DFT results

We ran r2SCAN on the GaN/Al0.8Ca0.2O1.4 interface (remark: a learned potential made the glass) and found that its volumetric mass density of the gate dielectric is 2.73 g/cm³ and its high-frequency dielectric constant of the insulator is 2.60.